Computed values

At the DFT-r2SCAN level, Sc5Rh4Ag (space group P4/mmm) shows a K0 of 130 GPa.